DFT results

When EuYTl2 [No. 123] is calculated with DFT-r2SCAN, the mean Bader charge (Eu) is 1.18 e, the mean Bader charge (Y) is 1.51 e and the mean Bader charge (Tl) is -1.35 e.

When Nb3SI4Br3 [No. 156] is calculated with r²SCAN+rVV10, the mean Bader charge (Nb) is 1.44 e, the mean Bader charge (S) is -0.90 e, the mean Bader charge (I) is -0.47 e and the mean Bader charge (Br) is -0.51 e.

When ScRh6In5 [No. 65] is calculated with DFT-r2SCAN, the mean Bader charge (Sc) is 1.61 e, the mean Bader charge (Rh) is -0.79 e and the mean Bader charge (In) is 0.63 e.

When LaMnFeP2 [No. 119] is calculated with DFT-r2SCAN, the mean Bader charge (La) is 1.56 e, the mean Bader charge (Mn) is 0.70 e, the mean Bader charge (Fe) is 0.41 e and the mean Bader charge (P) is -1.34 e.